Relaxed structures from a DFT study of Sn on Si's site next to Zn on Si's site in Si (Fd-3m)

They can include metastable forms and reference structures, such as a clean host or a free molecule. Learned potentials proposed many of the starting structures, and made any amorphous part.

A periodic cell (Si254SnZn, charge -1, net moment 1 μB), relaxed in HSE06:
256
Lattice="-10.8781 10.8781 10.8781 10.8781 -10.8781 10.8781 10.8781 10.8781 -10.8781" pbc="T T T"
Si 9.518 9.52 -9.518
Si 10.885 8.167 -8.158
Si 9.528 6.81 -6.799
Si 8.148 8.16 -5.451
Si 5.442 5.443 -5.437
Si 10.88 5.44 -5.441
Si 8.157 13.596 -5.442
Si 5.436 16.293 -5.417
Si 4.081 4.095 -4.063
Si 9.521 4.08 -4.078
Si 6.798 6.802 -4.079
Si 12.236 6.796 -4.079
Si 9.501 9.516 -4.097
Si 6.787 12.237 -4.089
Si 4.081 14.939 -4.063
Si 5.442 2.721 -2.715
Si 10.88 2.718 -2.718
Si 16.319 2.726 -2.717
Si 2.718 5.449 -2.709
Si 8.157 5.439 -2.719
Si 13.602 5.425 -2.733
Si 5.437 8.16 -2.718
Si 10.856 8.161 -2.743
Si 2.717 10.876 -2.718
Si 8.141 10.876 -2.739
Si 5.437 13.585 -2.709
Si 2.721 16.298 -2.702
Si 4.078 1.361 -1.359
Si 14.958 1.364 -1.36
Si 6.798 4.08 -1.356
Si 12.236 4.079 -1.362
Si 4.078 6.805 -1.353
Si 9.518 6.796 -1.363
Si 14.918 6.799 -1.36
Si 6.798 9.518 -1.36
Si 12.214 9.498 -1.386
Si 4.077 12.23 -1.352
Si 9.491 12.239 -1.385
Si 6.795 14.958 -1.359
Si 9.528 1.359 -1.349
Si 1.36 14.947 -1.349
Si 10.885 0 0.009
Si 16.314 0.003 0.003
Si 2.717 2.721 -0.001
Si 8.148 2.707 0.002
Si 13.599 2.724 0.001
Si 5.437 5.44 0.002
Si 10.856 5.415 0.003
Si 13.526 8.138 -0.02
Si 2.716 8.161 0.003
Si 8.16 8.157 -0.001
Si 5.439 10.875 0.004
Si 10.844 10.872 -0.049
Si 2.719 13.59 0.009
Si 8.154 13.599 -0.003
Si 0.012 16.327 0.002
Si 12.214 6.772 1.339
Si 4.079 -1.36 1.361
Si 9.518 -1.36 1.362
Si 14.957 -1.359 1.36
Si 1.364 1.355 1.36
Si 6.791 1.351 1.362
Si 12.242 1.363 1.362
Si 17.677 1.364 1.359
Si -1.349 4.068 1.362
Si 4.077 4.079 1.36
Si 9.501 4.061 1.358
Si 14.956 4.087 1.361
Si 1.355 6.798 1.359
Si 6.798 6.799 1.36
Si 4.078 9.518 1.36
Si 9.52 9.518 1.36
Si 1.356 12.233 1.362
Si 6.798 12.239 1.361
Si -1.342 14.974 1.358
Si 4.079 14.957 1.362
Si 1.368 17.684 1.362
Si 5.436 -2.717 2.723
Si 10.876 -2.721 2.722
Si 2.721 -0.002 2.721
Si 8.157 -0.002 2.722
Si 13.599 0.001 2.718
Si 19.035 0.002 2.718
Si 0.007 2.712 2.719
Si 5.43 2.712 2.72
Si 10.878 2.72 2.721
Si 16.316 2.724 2.718
Si -2.706 5.425 2.715
Si 2.717 5.44 2.718
Si 8.141 5.419 2.718
Si 13.597 5.448 2.72
Si 10.844 8.109 2.713
Si -0.005 8.159 2.718
Si 5.439 8.162 2.717
Si 2.718 10.876 2.718
Si 8.157 10.875 2.717
Si -0.001 13.598 2.721
Si 5.439 13.599 2.722
Si -2.701 16.334 2.718
Si 2.721 16.318 2.722
Si 4.08 -4.08 4.084
Si 9.516 -4.081 4.083
Si 14.956 -4.079 4.081
Si 1.364 -1.358 4.083
Si 6.799 -1.361 4.084
Si 12.242 -1.36 4.075
Si 17.669 -1.358 4.071
Si -1.358 1.358 4.079
Si 4.077 1.355 4.083
Si 9.52 1.359 4.078
Si 14.955 1.363 4.075
Si -4.077 4.079 4.081
Si 1.361 4.077 4.079
Si 6.787 4.069 4.079
Si 12.241 4.083 4.076
Si -1.36 6.796 4.081
Si 4.077 6.806 4.071
Si 9.491 6.773 4.081
Si 14.978 6.772 4.103
Si -4.053 9.498 4.103
Si 1.356 9.52 4.075
Si 6.798 9.519 4.081
Si -1.364 12.234 4.076
Si 4.079 12.233 4.075
Si -4.054 14.984 4.081
Si 1.36 14.955 4.078
Si 12.157 9.394 4.159
Si 5.441 -5.437 5.446
Si 2.721 -2.719 5.444
Si 8.156 -2.722 5.446
Si 13.595 -2.721 5.441
Si -0.001 0.001 5.44
Si 5.438 -0.002 5.444
Si 10.885 -0.001 5.432
Si 16.308 0 5.432
Si 2.718 2.719 5.44
Si 8.157 2.717 5.438
Si 13.596 2.72 5.439
Si 0.001 5.44 5.437
Si 5.437 5.449 5.427
Si 10.876 5.434 5.441
Si 2.719 8.167 5.432
Si 8.154 8.155 5.441
Si -0.001 10.879 5.439
Si 5.44 10.88 5.441
Si -2.715 13.599 5.441
Si 2.72 13.59 5.432
Si 13.604 8.109 5.473
Si -2.696 8.161 5.461
Si -5.39 10.872 5.473
Si 10.862 10.864 5.455
Si 9.516 -6.797 6.801
Si 6.787 -4.069 6.815
Si 12.234 -4.081 6.801
Si 4.078 -1.359 6.807
Si 9.529 -1.358 6.788
Si 14.955 -1.36 6.799
Si 1.362 1.356 6.803
Si 6.801 1.361 6.799
Si 12.239 1.359 6.797
Si -1.361 4.08 6.796
Si 4.081 4.096 6.781
Si 9.517 4.076 6.8
Si -4.077 6.796 6.799
Si 1.36 6.81 6.789
Si 6.795 6.799 6.8
Si 12.236 6.773 6.826
Si -6.799 9.518 6.797
Si -1.342 9.516 6.816
Si 4.079 9.52 6.799
Si 9.502 9.516 6.815
Si -4.054 12.239 6.826
Si 1.36 12.236 6.797
Si 6.8 12.241 6.801
Si 4.077 14.946 6.788
Si 8.172 -0.005 8.145
Si 5.436 2.741 8.135
Si 2.721 5.456 8.139
Si 8.154 -5.435 8.163
Si 5.428 -2.709 8.187
Si 10.871 -2.722 8.161
Si 2.719 0 8.168
Si -0.002 2.721 8.153
Si 10.879 2.717 8.16
Si -2.72 5.439 8.16
Si 8.158 5.44 8.159
Si -5.438 8.157 8.157
Si 0.012 8.16 8.169
Si 5.437 8.16 8.16
Si 10.876 8.155 8.163
Si -8.156 10.875 8.16
Si -2.701 10.876 8.176
Si 2.721 10.88 8.16
Si 8.148 10.879 8.169
Si 9.516 -9.515 9.517
Si 6.787 -6.783 9.53
Si 12.234 -6.797 9.517
Si 9.502 -4.069 9.53
Si 12.233 -1.361 9.518
Si 6.799 -1.32 9.518
Si 4.1 1.382 9.492
Si 9.518 1.361 9.516
Si 1.358 4.106 9.493
Si 6.801 4.079 9.515
Si -6.799 6.799 9.519
Si -1.361 6.802 9.519
Si 4.079 6.799 9.519
Si 9.517 6.799 9.522
Si -9.52 9.519 9.519
Si -4.08 9.518 9.519
Si 1.368 9.52 9.526
Si 6.792 9.519 9.525
Si 2.726 2.753 10.829
Si 10.876 -10.876 10.877
Si 8.156 -8.152 10.876
Si 5.428 -5.411 10.889
Si 10.871 -5.437 10.876
Si 8.13 -2.709 10.889
Si 10.873 -0.002 10.879
Si 5.459 0.071 10.858
Si 8.182 2.741 10.881
Si -5.441 5.44 10.88
Si -0.002 5.443 10.875
Si 5.44 5.437 10.877
Si -8.156 8.162 10.878
Si -2.721 8.16 10.88
Si 2.722 8.158 10.882
Si 8.157 8.16 10.88
Si -5.443 10.875 10.878
Zn 4.284 -1.566 12.033
Si 1.28 1.439 12.114
Si 9.51 -1.359 12.239
Si 6.825 1.382 12.217
Si -1.376 4.095 12.236
Si 4.079 4.077 12.238
Si -4.086 6.805 12.239
Si 1.358 6.799 12.239
Si 6.798 6.799 12.238
Si 6.798 -4.079 12.278
Sn 2.749 -0.031 13.568
Si 8.149 0 13.598
Si -0.016 2.735 13.584
Si 5.488 2.753 13.591
Si -2.73 5.449 13.599
Si 2.722 5.44 13.595
Si 5.435 8.158 13.595
Si 5.459 -2.74 13.67
Si -1.353 1.352 14.95
Si 1.367 4.071 14.95
Si 4.203 1.439 15.037
Si -4.078 4.081 14.961
Si -2.713 2.716 16.314
Si 2.733 2.735 16.333
Si 0.003 5.432 16.314
Si 1.367 1.352 17.67
Si 0.003 2.716 19.03

A periodic cell (Si254SnZn, charge -2), relaxed in HSE06:
256
Lattice="-10.8781 10.8781 10.8781 10.8781 -10.8781 10.8781 10.8781 10.8781 -10.8781" pbc="T T T"
Si 8.166 10.876 -8.16
Si 10.866 8.156 -8.13
Si 9.503 6.805 -6.783
Si 6.802 9.519 -6.799
Si 10.878 5.439 -5.438
Si 16.308 5.428 -5.427
Si 8.147 8.159 -5.424
Si 5.44 10.876 -5.441
Si 10.867 10.869 -5.427
Si 9.519 4.08 -4.078
Si 14.962 4.067 -4.066
Si 6.791 6.8 -4.072
Si 12.245 6.806 -4.088
Si 4.079 9.518 -4.079
Si 9.506 9.523 -4.067
Si 6.798 12.237 -4.079
Si 5.43 2.732 -2.731
Si 10.878 2.718 -2.717
Si 16.315 2.712 -2.71
Si 2.719 5.436 -2.719
Si 8.156 5.439 -2.717
Si 13.597 5.44 -2.723
Si 5.433 8.158 -2.713
Si 10.879 8.158 -2.723
Si 2.72 10.88 -2.719
Si 8.151 10.876 -2.71
Si 5.442 13.598 -2.721
Si 4.106 1.365 -1.364
Si 9.515 1.363 -1.36
Si 14.957 1.354 -1.353
Si 1.366 4.071 -1.353
Si 6.802 4.076 -1.36
Si 12.24 4.082 -1.361
Si 4.078 6.794 -1.356
Si 9.521 6.801 -1.361
Si 1.369 9.519 -1.35
Si 6.793 9.518 -1.353
Si 4.079 12.241 -1.36
Si 1.361 14.961 -1.359
Si 4.144 17.591 -1.446
Si 5.475 0.036 -0.018
Si 10.87 -0.001 0.002
Si 16.32 -0.003 0.003
Si 2.722 2.701 0.003
Si 8.187 2.748 0.011
Si 13.596 2.719 0.001
Si 0.001 5.436 -0.001
Si 5.438 5.431 0.002
Si 10.894 5.455 0.001
Si 2.724 8.156 0.004
Si 8.158 8.157 0.001
Si 0 10.88 0
Si 5.436 10.881 0.003
Si 2.721 13.602 0.002
Si 6.82 1.381 1.322
Si 9.506 -1.359 1.361
Si 14.958 -1.361 1.359
Si 1.355 1.365 1.387
Si 12.233 1.359 1.359
Si 17.68 1.359 1.36
Si 4.08 4.067 1.361
Si 9.541 4.102 1.357
Si 14.957 4.08 1.36
Si 1.364 6.794 1.359
Si 6.798 6.794 1.359
Si 12.248 6.809 1.36
Si -1.36 9.518 1.359
Si 4.078 9.519 1.359
Si 9.519 9.518 1.36
Si 1.359 12.241 1.36
Si 6.798 12.241 1.36
Si 4.077 14.969 1.358
Si 1.274 17.592 1.424
Si -1.348 20.395 1.358
Zn 4.245 -1.194 1.524
Si 10.87 -2.718 2.719
Si 16.32 -2.717 2.717
Si 8.135 -0.004 2.716
Si 13.594 -0.007 2.713
Si -0.012 2.732 2.71
Si 5.435 2.696 2.716
Si 10.875 2.719 2.721
Si 16.318 2.718 2.718
Si 2.721 5.431 2.719
Si 8.158 5.436 2.721
Si 13.598 5.439 2.721
Si 0.006 8.158 2.713
Si 5.432 8.155 2.713
Si 10.878 8.159 2.721
Si -2.722 10.876 2.721
Si 2.722 10.881 2.717
Si 8.156 10.879 2.717
Si -0.002 13.598 2.722
Si 5.437 13.605 2.718
Si -2.72 16.316 2.722
Si 2.716 16.305 2.748
Si 5.474 -2.736 2.755
Si 2.703 0.035 2.755
Si 4.106 -4.084 4.084
Si 9.515 -4.08 4.083
Si 14.957 -4.072 4.073
Si 6.82 -1.397 4.1
Si 12.233 -1.361 4.078
Si 1.355 -1.333 4.084
Si 14.957 1.347 4.066
Si -1.355 1.361 4.08
Si 4.042 1.381 4.1
Si 9.507 1.351 4.07
Si -4.08 4.08 4.078
Si 1.359 4.076 4.083
Si 6.79 4.068 4.07
Si 12.236 4.076 4.078
Si -1.352 6.8 4.072
Si 4.078 6.794 4.079
Si 9.515 6.797 4.078
Si -4.08 9.519 4.083
Si 1.367 9.518 4.073
Si 6.786 9.518 4.066
Si -1.359 12.237 4.079
Si 4.08 12.241 4.079
Si 1.365 14.943 4.095
Si -4.08 14.958 4.079
Si 10.878 -5.436 5.437
Si 16.315 -5.429 5.431
Si 2.722 -2.717 5.421
Si 13.596 -2.718 5.438
Si 5.435 -0.004 5.416
Si 10.875 0.001 5.439
Si -2.718 2.718 5.438
Si 8.155 2.716 5.436
Si 13.599 2.7 5.419
Si -5.436 5.438 5.439
Si 0.003 5.439 5.437
Si 5.44 5.436 5.439
Si 10.88 5.441 5.441
Si -2.705 8.159 5.427
Si 2.72 8.157 5.439
Si 8.139 8.16 5.419
Si -5.441 10.876 5.447
Si 0.01 10.876 5.431
Si 5.437 10.879 5.437
Si -2.721 13.596 5.44
Si 8.187 -2.709 5.467
Si 2.73 2.748 5.467
Si 2.72 13.586 5.454
Si 9.519 -6.798 6.8
Si 14.961 -6.786 6.787
Si 6.802 -4.08 6.795
Si 12.24 -4.081 6.802
Si 4.08 -1.359 6.786
Si 9.541 -1.363 6.821
Si 1.359 1.363 6.795
Si 6.79 1.351 6.788
Si 12.236 1.359 6.796
Si -1.359 4.08 6.8
Si 4.076 4.102 6.821
Si 9.516 4.077 6.796
Si 14.954 4.051 6.771
Si -4.063 6.805 6.784
Si 1.358 6.801 6.802
Si 6.798 6.797 6.796
Si 12.239 6.8 6.802
Si -6.801 9.517 6.81
Si -1.347 9.523 6.787
Si 4.079 9.518 6.799
Si 9.49 9.515 6.771
Si -4.078 12.239 6.803
Si 1.361 12.23 6.806
Si 6.798 12.238 6.799
Si 13.609 5.406 8.125
Si -5.411 8.156 8.147
Si 10.844 8.17 8.125
Si -2.707 10.869 8.147
Si 10.878 -8.157 8.159
Si 8.156 -5.436 8.158
Si 5.438 -2.718 8.151
Si 10.893 -2.719 8.174
Si 2.721 -0.001 8.151
Si 8.158 0.001 8.155
Si 0.003 2.718 8.158
Si 5.44 2.719 8.155
Si 10.88 2.722 8.16
Si -2.718 5.439 8.159
Si 8.161 5.441 8.16
Si 2.72 5.454 8.174
Si -0.004 8.158 8.159
Si 5.441 8.159 8.159
Si 2.719 10.872 8.165
Si 8.159 10.881 8.157
Si 12.152 9.583 9.433
Si 9.503 -9.502 9.524
Si 6.791 -6.791 9.52
Si 4.078 -4.075 9.514
Si 9.521 -4.081 9.52
Si 1.364 -1.361 9.513
Si 6.798 -1.361 9.514
Si -1.353 1.352 9.52
Si 4.078 1.359 9.514
Si 9.515 1.359 9.517
Si -4.063 4.065 9.524
Si 1.358 4.082 9.52
Si 6.798 4.076 9.517
Si -1.369 6.806 9.525
Si 4.08 6.809 9.528
Si 9.522 6.8 9.519
Si -4.074 9.545 9.514
Si 1.355 9.518 9.522
Si 6.802 9.518 9.518
Si 10.866 -10.849 10.875
Si 8.147 -8.144 10.878
Si 5.433 -5.433 10.877
Si 2.724 -2.715 10.876
Si 8.158 -2.718 10.876
Si 0.006 -0.006 10.877
Si 5.432 -0.007 10.875
Si -2.705 2.708 10.878
Si 2.72 2.719 10.876
Si 8.139 2.7 10.879
Si -5.41 5.427 10.875
Si -0.004 5.44 10.877
Si 5.441 5.439 10.878
Si 10.845 5.406 10.89
Sn -8.091 8.226 10.945
Si -2.738 8.161 10.881
Si 2.717 8.163 10.882
Si 8.162 8.16 10.88
Si 9.506 -6.786 12.242
Si 6.793 -4.072 12.238
Si 4.078 -1.361 12.238
Si 6.786 1.347 12.238
Si 1.367 1.354 12.238
Si -1.347 4.067 12.242
Si 4.079 4.08 12.237
Si 9.49 4.051 12.234
Si 1.355 6.803 12.237
Si 6.802 6.798 12.238
Si -4.075 6.795 12.265
Si 8.151 -5.429 13.596
Si 5.436 -2.717 13.6
Si 2.722 -0.002 13.6
Si 0.01 2.712 13.596
Si 5.437 2.718 13.599
Si -2.707 5.428 13.588
Si 2.719 5.446 13.591
Si 1.361 4.087 14.95
Si 4.079 -4.08 14.96
Si 1.359 -1.36 14.96
Si -1.359 1.36 14.956
Si 4.08 1.359 14.961
Si -4.078 4.084 14.959
Si 2.721 -2.718 16.321
Si -0.002 0.003 16.317
Si -2.721 2.721 16.316
Si 2.72 2.735 16.306
Si 1.365 1.376 17.662
Si 2.716 0.029 19.025

A periodic cell (Si254SnZn), relaxed in DD-r2SCAN (8.5% exact exchange):
256
Lattice="-10.8755 10.8755 10.8755 10.8755 -10.8755 10.8755 10.8755 10.8755 -10.8755" pbc="T T T"
Si 9.516 9.518 -9.515
Si 10.883 8.165 -8.157
Si 9.527 6.81 -6.797
Si 6.798 14.95 -6.795
Si 8.146 8.158 -5.451
Si 5.442 5.445 -5.437
Si 8.156 13.591 -5.44
Si 5.44 16.283 -5.409
Si 4.088 4.082 -4.073
Si 9.521 4.08 -4.076
Si 14.953 4.078 -4.078
Si 6.797 6.802 -4.077
Si 12.233 6.796 -4.082
Si 9.497 9.516 -4.099
Si 6.784 12.234 -4.089
Si 4.078 14.933 -4.059
Si 5.442 2.719 -2.71
Si 16.315 2.727 -2.715
Si 2.716 5.438 -2.718
Si 8.153 5.436 -2.72
Si 13.591 5.438 -2.718
Si 5.435 8.158 -2.718
Si 10.847 8.154 -2.749
Si 2.716 10.873 -2.717
Si 8.135 10.872 -2.741
Si 5.436 13.58 -2.708
Si 2.722 16.29 -2.697
Si 4.077 1.361 -1.356
Si 14.956 1.362 -1.36
Si 6.797 4.079 -1.354
Si 12.233 4.074 -1.36
Si 4.078 6.797 -1.359
Si 9.513 6.793 -1.363
Si 6.794 9.516 -1.36
Si 12.203 9.499 -1.399
Si 4.076 12.226 -1.352
Si 9.481 12.241 -1.393
Si 6.792 14.955 -1.359
Si 9.527 1.359 -1.346
Si 14.92 6.813 -1.343
Si 1.36 14.942 -1.346
Si 10.825 10.862 -0.063
Si -0.002 0.003 0.001
Si 10.883 -0.001 0.009
Si 16.314 0.003 -0.001
Si 2.715 2.721 0.001
Si 8.146 2.705 0.002
Si 13.596 2.721 0
Si 5.435 5.438 0.002
Si 10.847 5.407 -0.002
Si 2.715 8.155 -0.001
Si 8.154 8.152 -0.004
Si 13.492 8.159 0.003
Si -0.002 10.873 0
Si 5.436 10.872 0.003
Si 2.719 13.586 0.009
Si 8.148 13.594 -0.004
Si 0.014 16.324 0.002
Si 12.203 6.757 1.343
Si 4.079 -1.361 1.361
Si 9.516 -1.36 1.362
Si 14.955 -1.358 1.359
Si 1.359 1.359 1.36
Si 6.79 1.351 1.362
Si 12.239 1.361 1.363
Si 17.673 1.362 1.358
Si -1.36 4.078 1.36
Si 4.076 4.078 1.36
Si 9.497 4.057 1.36
Si 14.951 4.081 1.363
Si 1.356 6.796 1.358
Si 6.794 6.796 1.36
Si -1.363 9.518 1.363
Si 4.077 9.515 1.359
Si 9.511 9.513 1.357
Si 1.357 12.23 1.363
Si 6.794 12.236 1.361
Si -1.339 14.972 1.36
Si 4.078 14.953 1.362
Si 1.368 17.68 1.362
Si 5.439 -2.72 2.722
Si 10.873 -2.719 2.723
Si 2.719 -0.001 2.72
Si 8.155 -0.003 2.721
Si 13.595 0.001 2.719
Si 19.031 0.002 2.717
Si 0 2.719 2.719
Si 5.429 2.711 2.719
Si 10.875 2.716 2.72
Si 16.313 2.721 2.717
Si -2.719 5.438 2.723
Si 2.716 5.438 2.717
Si 8.135 5.415 2.716
Si 13.592 5.44 2.721
Si 10.825 8.093 2.707
Si -0.002 8.156 2.717
Si 5.436 8.159 2.716
Si -2.722 10.877 2.721
Si 2.718 10.875 2.719
Si 8.151 10.87 2.714
Si 0.002 13.595 2.72
Si 5.437 13.596 2.723
Si -2.696 16.334 2.716
Si 2.721 16.314 2.721
Si 4.08 -4.08 4.082
Si 9.516 -4.082 4.082
Si 14.953 -4.075 4.08
Si 1.363 -1.357 4.081
Si 6.798 -1.362 4.082
Si 12.235 -1.359 4.079
Si 17.665 -1.357 4.07
Si -1.359 1.358 4.077
Si 4.075 1.355 4.081
Si 9.517 1.357 4.078
Si 14.951 1.361 4.074
Si 1.36 4.077 4.077
Si 6.784 4.066 4.078
Si 12.235 4.077 4.078
Si -1.356 6.796 4.081
Si 4.076 6.804 4.07
Si 9.481 6.763 4.085
Si 14.97 6.757 4.111
Si 12.166 9.349 4.147
Si -4.039 9.499 4.111
Si 1.357 9.518 4.075
Si 6.794 9.517 4.08
Si -1.359 12.234 4.078
Si 4.078 12.234 4.079
Si 9.526 12.221 4.065
Si -4.045 14.988 4.085
Si 1.361 14.953 4.078
Si 5.44 -5.435 5.446
Si 2.721 -2.719 5.44
Si 8.153 -2.721 5.446
Si 13.591 -2.719 5.44
Si -0.001 0 5.436
Si 5.438 -0.002 5.44
Si 10.875 -0.001 5.438
Si 16.304 -0.001 5.43
Si 2.718 2.719 5.436
Si 8.156 2.716 5.435
Si 13.593 2.716 5.439
Si 0.003 5.438 5.436
Si 5.436 5.448 5.424
Si 10.872 5.429 5.441
Si 2.719 8.165 5.43
Si 8.148 8.152 5.438
Si 0.002 10.876 5.439
Si 5.437 10.879 5.44
Si 10.875 10.863 5.439
Si -2.71 13.597 5.441
Si 2.719 13.594 5.438
Si 0.002 16.313 5.435
Si 13.607 8.093 5.488
Si -2.689 8.154 5.466
Si -5.375 10.863 5.488
Si 9.516 -6.798 6.798
Si 6.786 -4.068 6.815
Si 12.231 -4.082 6.798
Si 4.075 -1.357 6.801
Si 9.516 -1.359 6.797
Si 14.951 -1.36 6.797
Si 1.36 1.359 6.797
Si 6.798 1.361 6.794
Si 12.236 1.357 6.797
Si -1.362 4.08 6.792
Si 4.078 4.097 6.777
Si 9.514 4.072 6.8
Si -4.074 6.793 6.8
Si 1.36 6.81 6.786
Si 6.792 6.797 6.799
Si 12.229 6.763 6.833
Si -6.795 9.513 6.803
Si -1.339 9.516 6.816
Si 4.078 9.518 6.797
Si 9.511 9.506 6.802
Si -4.045 12.241 6.833
Si 1.361 12.234 6.797
Si 6.8 12.238 6.798
Si -0.003 2.722 8.148
Si 5.44 2.746 8.127
Si 2.722 5.459 8.134
Si 8.151 -5.433 8.163
Si 5.422 -2.703 8.185
Si 10.867 -2.721 8.161
Si 2.717 0.001 8.16
Si 8.157 0.003 8.157
Si 10.878 2.716 8.157
Si -2.718 5.436 8.161
Si 8.158 5.441 8.156
Si -5.433 8.152 8.16
Si 0.014 8.158 8.168
Si 5.436 8.159 8.157
Si 10.875 8.152 8.165
Si -8.152 10.87 8.163
Si -2.696 10.872 8.179
Si 2.721 10.877 8.158
Si 8.156 10.878 8.158
Si 0.002 13.591 8.157
Si 9.516 -9.513 9.514
Si 6.786 -6.78 9.527
Si 12.231 -6.798 9.514
Si 9.499 -4.068 9.527
Si 12.232 -1.362 9.516
Si 6.781 -1.326 9.532
Si 4.095 1.391 9.476
Si 9.52 1.361 9.515
Si 1.353 4.113 9.483
Si 6.801 4.081 9.512
Si -6.797 6.796 9.519
Si -1.361 6.802 9.517
Si 4.078 6.8 9.516
Si 9.515 6.797 9.522
Si -9.518 9.517 9.52
Si -4.078 9.516 9.519
Si 1.368 9.518 9.524
Si 6.797 9.516 9.517
Si 2.731 2.768 10.813
Si 8.153 -8.149 10.874
Si 5.422 -5.41 10.892
Si 10.867 -5.435 10.874
Si 8.128 -2.703 10.892
Si 5.435 0.101 10.879
Si 8.187 2.746 10.874
Si -5.439 5.438 10.879
Si 0 5.445 10.872
Si 5.442 5.44 10.871
Si -8.153 8.159 10.877
Si -2.719 8.158 10.879
Si 2.722 8.157 10.879
Si 8.156 8.159 10.877
Si -5.441 10.872 10.877
Zn 4.312 -1.593 12.001
Si 1.291 1.427 12.069
Si 6.837 1.391 12.219
Si -1.364 4.082 12.225
Si 4.08 4.083 12.233
Si -4.079 6.797 12.235
Si 1.358 6.8 12.236
Si 6.798 6.8 12.235
Si 6.781 -4.062 12.269
Sn 2.733 -0.015 13.581
Si 0 2.719 13.583
Si 5.501 2.768 13.582
Si -2.72 5.438 13.597
Si 2.724 5.443 13.59
Si 5.434 8.157 13.591
Si 5.434 -2.716 13.697
Si 1.373 4.068 14.94
Si 4.245 1.427 15.023
Si -4.076 4.078 14.958
Si -2.71 2.714 16.31
Si 2.73 2.719 16.314
Si 0.004 5.428 16.31
Si 1.373 1.345 17.663
Si 0.004 2.715 19.023
